DFT results

Crystal & Space group & System & Functional & Remark & Result \\
\hline
Ta4V3 & P6/mmm, no. 191 & neutral Ta vacancy defect (Va_Ta) (14-fold site), 28-atom cell, V-rich & r2SCAN+SOC & doubtful: it includes the strain energy of another functional's geometry & energy of formation 3.37 eV \\
LaSc2Ga4 & Immm, no. 71 & - & PBEsol & - & bulk modulus 77 GPa \\